{"formula": "free-standing (-111) slab of monoclinic (P21/c) HfO2 with 6 cation layers", "case": "unpassivated, 44 Å² surface cell containing 2 Sc_Hf and 1 oxygen vacancy, dopants mid-slab", "xc": "r2SCAN on r2SCAN+rVV10 geometries", "remark": "not checked against measurements", "solution energy (taking up bixbyite Sc2O3 and giving off monoclinic HfO2) [eV per Sc]": 0.767, "unsigned change in vacuum-level step relative to the undoped film [eV]": 0.13}
{"formula": "monoclinic ZrO2", "sg": "P2_1/c", "case": "H_i–Si_Zr, charge -1, C1 symmetry, local vibrational mode: the 6th highest of 6, mainly a stretch of O-Si", "xc": "DFT (r2SCAN)", "remark": "may lie within the host's longitudinal optical band", "normalized kinetic energy distribution (KED) weight in the mode for a neighboring O atom 1.66 Å away from the defect's Si": 0.51, "KE(defect Si)/KE(mode)": 0.30, "KE(defect H)/KE(mode)": 0.05, "normalized kinetic energy distribution (KED) weight in the mode for a neighboring O atom 1.64 Å away from the defect's Si": 0.03}
{"formula": "amorphous InGaZnO4 (cooled at 270 K/ps)", "case": "O atom (of a hydroxyl; neighbours Ga at 1.86 Å (which has 4 O); H at 0.974 Å; 0.97 Å from the defect) at interstitial H (charge -1; as a hydroxyl; nearest metals Ga at 2.2 Å, Ga at 2.3 Å, Ga at 2.6 Å, Zn at 2.7 Å and Ga at 2.8 Å)", "xc": "DFT (r2SCAN)", "remark": "such values missed their lab check; a learned potential made the glass; metals trap two of the electrons, and in HSE06 such forms are almost never as stable as charge +1; includes a lasting rearrangement of the glass; the sign means little, as η is near 1", "nuclear quadrupole coupling constant C_Q of ¹⁷O [MHz]": -6.19, "asymmetry ηQ of the quadrupole coupling tensor": 0.92}
{"formula": "reaction TiBr4(g) + Si2Cl6(g) + 5 H2(g) → TiSi2(s) + 4 HBr(g) + 6 HCl(g)", "xc": "r2SCAN+rVV10//rev-vdW-DF2", "remark": "this method missed its lab check, putting depositions too far uphill", "reaction energy from total electronic energies [eV]": 8.05, "free energy change of the reaction at 200 °C, 1 bar of each gas [eV]": 5.84, "free energy change of the reaction at 300 °C, 1 bar of each gas [eV]": 5.40, "free energy change of the reaction at 400 °C, 1 bar of each gas [eV]": 4.97}
{"formula": "a-SiO2 with a low mass density", "case": "one Ar atom, transition-state structure in the ring of 9 Si and 9 O forming one cell's limiting constriction, whose centre lies 2.61 Å from the nearest atom of the undistorted network, shortest contact 2.83 Å from guest Ar to host O", "xc": "r2SCAN+rVV10", "remark": "the glass is a bond-switching model", "maximum guest harmonic frequency in the frozen-host approximation [cm^-1]": 170, "2nd highest harmonic frequency from the guest-only partial Hessian [cm^-1]": 40}
{"formula": "amorphous indium gallium zinc oxide with an atomic ratio of In:Ga:Zn = 2:1:1", "case": "O atom (bonded to 4 In; 3.78 Å from the defect) at an O vacancy (charge +2; the missing O was bonded to 1 In and 2 Ga; nearest metals Ga at 2.3 Å, In at 2.5 Å, Ga at 2.6 Å, In at 3.1 Å and In at 3.6 Å)", "xc": "DFT (r2SCAN)", "remark": "such values missed their lab check; a learned potential made the glass", "nuclear quadrupole coupling constant C_Q of ¹⁷O [MHz]": 2.69, "asymmetry ηQ of the quadrupole coupling tensor": 0.32}
{"formula": "tetragonal (P42/nmc) Hf0.5Zr0.5O2 with Y on 6.25% of the cation sites and compensating vacancies on 1.56% of the O sites", "case": "clamped to the polar phase's (001) plane at -3% biaxial strain, in its own lowest orientation, one quasi-random Hf15Zr15Y2O63 cell", "xc": "DFT (LDA)", "remark": "not checked against measurements", "smallest pseudocubic lattice constant [Å]": 4.862, "middle pseudocubic lattice parameter [Å]": 5.051, "longest pseudocubic axis [Å]": 5.142}
{"formula": "O2 on Cl-precovered Rh(111) (4.0 Cl/nm²)", "case": "supercell area of 1.01 nm²", "xc": "rev-vdW-DF2", "remark": "this method missed its lab check on clean surfaces; an adsorbed state may be short-lived", "shift in adsorption energy vs. the clean surface (positive if weaker) [eV]": 0.14}
{"formula": "Si(100)-(2×1), with one Cl on each dimer atom", "xc": "HSE06//r2SCAN+rVV10", "remark": "a thin slab's edges, which may be those of its other face", "VBM energy with respect to the vacuum level [eV]": -6.49, "CBM vs. vacuum [eV]": -4.80}
{"formula": "the gas-phase dissociation GaF → Ga + F", "xc": "ωB97M-V//ωB97X-D3(BJ)", "remark": "not checked against measurements", "BDE at 0 K [eV]": 5.96}
{"formula": "atomic H adsorbed on bare TiN(100)", "case": "coverage 0.86 per nm²", "xc": "rev-vdW-DF2", "remark": "the same calculation in r2SCAN+rVV10 missed its lab check", "adsorption energy, defined as E(adsorbate/surface) − E(surface) − E(free adsorbate) [eV]": -2.19, "adsorption energy referenced to half a gas-phase H2 molecule [eV]": 0.24}
{"formula": "amorphous In-Ga-Zn oxide (In:Ga:Zn = 1:1:4)", "case": "O atom (bonded to 1 In and 2 Ga at 1.82 to 2.25 Å), defect-free, quenched sample 2", "xc": "HSE06 on r2SCAN geometries", "remark": "such values missed their lab check; a learned potential made the glass", "nuclear quadrupole coupling constant C_Q of ¹⁷O [MHz]": 5.56}
{"formula": "rutile TiO2 with 1 Al for Ti and 1 Sb for Ti in 16 formula units", "case": "lowest arrangement found, stress-free, space group Fmm2", "xc": "HSE06 on r2SCAN+rVV10 geometries", "remark": "not checked against measurements", "calculated energy gap [eV]": 3.35}
{"formula": "amorphous Al2O3 with 7.2 OH per 100 Å² of surface", "case": "reaction OH* + HexSH → C6H13S* + H2O (HexSH = hexanethiol), surface cell area 1.11 nm²", "xc": "HSE06-D3(BJ)//r2SCAN+rVV10", "remark": "not checked against measurements; one patch of a glass that a learned potential made; the product isn't quite the equation's; the slab has a lower form", "energy of the separated products relative to the separated reactants [eV]": -0.39}
{"formula": "rutile TiO2 with 2 Ga for Ti and 1 O vacancy in 8 formula units", "case": "lowest arrangement found, (110) film clamped to the lattice of SnO2, space group P1, the ideal rutile cell's axes a ≤ b", "xc": "DFT-PBEsol", "remark": "not checked against measurements; for one orientation of the dopants; undoped rutile TiO2 comes out much too soft; includes local shifts around the defects", "mean Ti polar displacement ⟨ua⟩ [Å]": 0.146, "average b-axis polar displacement of titanium atoms [Å]": 0.046, "mean polar displacement Δ_Ti along c [Å]": 0.046}
{"formula": "dissociation of adsorbed MoOCl4 into adsorbed MoOCl3 and Cl on NH-precovered Mo(110) (10.7 NH per nm²)", "case": "supercell area of 1.12 nm²", "xc": "r2SCAN+rVV10//rev-vdW-DF2", "remark": "the same calculation in rev-vdW-DF2 missed its lab check on clean surfaces' barriers; the layer rearranges into a higher form than its reference, and a lower one may exist", "barrier height from the adsorbed reactant to the transition state [eV]": 0.44, "transition-state energy relative to the gas-phase reactant [eV]": -3.60}
{"formula": "Al(C2H5)3 coadsorbed with a pre-existing Cp adlayer (1.8 per nm²) on Al/Ni-terminated NiAl(110)", "case": "supercell area of 1.64 nm²", "xc": "rev-vdW-DF2", "remark": "this method missed its lab check on clean surfaces", "energy of adsorption (negative = exothermic) [eV]": -1.21}
{"formula": "bare CoSi2(111), ending in a Si-Co-Si trilayer", "case": "P atom (bonded to 3 H, and to Co of the surface) of intact adsorbed PH3, coverage 0.91 per nm²", "xc": "r2SCAN ΔSCF on r2SCAN+rVV10 geometries", "remark": "its lab check passed, but had no case like this", "EB(P 2p3/2) (EF = 0, calibrated to one experimental line) [eV]": 130.74}
{"formula": "cluster of 6 Al atoms on the clean β-Si3N4(0001) surface", "case": "lowest-energy geometry found, no chemical reaction with the support", "xc": "DFT-PBEsol", "remark": "the same calculation in r2SCAN+rVV10 missed its lab check; the surface is metastable, as it has a lower form; the flat form isn't level", "binding energy per atom relative to isolated adatoms (positive = bound) [eV]": -0.32, "adatom detachment energy (one atom, final state an isolated adatom) [eV]": -0.03, "energy per atom above the bulk-metal reference [eV]": -0.74, "binding energy per atom relative to free atoms (positive = bound) [eV]": 4.55, "energy to split into supported clusters of 3 and 3 atoms [eV]": -0.69}
{"formula": "(InF3)2(g) → 2 InF3(g)", "xc": "r2SCAN-D4//ωB97X-D3(BJ)", "remark": "not checked against measurements", "BDE at 0 K [eV]": 2.12}
{"formula": "amorphous indium gallium zinc oxide with an atomic ratio of In:Ga:Zn = 1:3:2", "case": "Zn atom (bonded to 4 O; to 5 O without the defect; 2.53 Å from the defect) at an O vacancy (charge +2; the missing O was bonded to 2 In, 1 Ga and 1 Zn; nearest metals In at 2.1 Å, Ga at 2.2 Å, Zn at 2.5 Å, Zn at 3.6 Å and In at 3.6 Å)", "xc": "LAK on r2SCAN geometries", "remark": "such values missed their lab check; a learned potential made the glass", "electric quadrupole interaction constant C_Q(⁶⁷Zn) [MHz]": 17.9}
{"formula": "a free-standing (100) film of 5 cation layers cut from polar orthorhombic (Pca21) Hf0.5Zr0.5O2", "case": "polar axis c, Hf and Zr in alternate planes, bare", "xc": "r2SCAN+rVV10", "remark": "not checked against measurements", "relative polar displacement (film center/bulk, along P_bulk) [%]": 74, "in-plane polar displacement of cations relative to anions at the film centre (magnitude) [Å]": 0.214, "mid-film polar displacement δz (cations relative to anions, z toward the positive face) [Å]": 0.006}
{"formula": "the gas-phase reaction Hf(OMe)3(OiPr) → Hf(OH)(OMe)3 + propene", "xc": "ωB97M-V//PBE0-D3(BJ)", "remark": "not checked against measurements", "molar enthalpy of reaction, Δ_rH_m, at 298 K [kJ mol⁻¹]": 66.5, "reaction Gibbs energy, ΔrG, at T = 298 K and p = 1 bar [kJ mol⁻¹]": 8, "reaction Gibbs energy, ΔrG, at T = 500 K and p = 1 bar [kJ mol⁻¹]": -34, "reaction Gibbs energy, ΔrG, at T = 700 K and p = 1 bar [kJ mol⁻¹]": -77}
{"formula": "B2 CuSc", "xc": "RPBE", "remark": "not checked against measurements", "squared free-carrier (Drude) plasma energy [eV²]": 25.3}